Calculated properties

Formula & Symmetry & Functional & Result \\
\hline
Ca5As4P4 & C2/m & r²SCAN shifted to the HSE06 gap & refractive index at 589 nm (at 8° from c) 3.40; refractive index at 589 nm (nearly perpendicular to the bc plane) 3.65; refractive index at 589 nm (along b) 3.67 \\
BaCF & C2/m & r²SCAN shifted to the HSE06 gap & refractive index at 589 nm (at 34° from a) 1.67; refractive index at 589 nm (along b) 1.67; refractive index at 589 nm (at 29° from c) 1.82 \\
monoclinic K$_3$SiTe$_3$ & C2/m, #12 & r²SCAN+rVV10 shifted to the HSE06 gap & refractive index at 589 nm (at 53° from c) 2.31; refractive index at 589 nm (along b) 2.42; refractive index at 589 nm (at 26° from a) 2.46 \\
Na3ReCl7 & Cm & r²SCAN+rVV10 shifted to the HSE06 gap & refractive index at 589 nm (at 26° from c) 1.75; refractive index at 589 nm (along b) 1.76; refractive index at 589 nm (at 31° from a) 1.77 \\
Sc2CHF & P3m1 & r²SCAN shifted to the HSE06 gap & refractive index at 589 nm (across c) 3.60; refractive index at 589 nm (along c) 2.88 \\
monoclinic Bi$_2$PbO$_4$ & C2/m, #12 & r²SCAN+rVV10 shifted to the HSE06 gap & refractive index at 589 nm (at 36° from a) 2.44; refractive index at 589 nm (at 37° from c) 2.51; refractive index at 589 nm (along b) 2.61 \\
monoclinic Li$_4$O$_3$H$_3$Br & P2$_1$/m, #11 & r²SCAN shifted to the HSE06 gap & refractive index at 589 nm (along b) 1.54; refractive index at 589 nm (nearly perpendicular to the bc plane) 1.54; refractive index at 589 nm (at 10° from c) 1.55 \\
orthorhombic ordered CrSeI$_{0.5}$Cl$_{0.5}$ & Pmm2, #25 & r²SCAN+rVV10 shifted to the HSE06 gap & refractive index at 589 nm (along a) 3.27; refractive index at 589 nm (along b) 2.24; refractive index at 589 nm (along c) 3.00 \\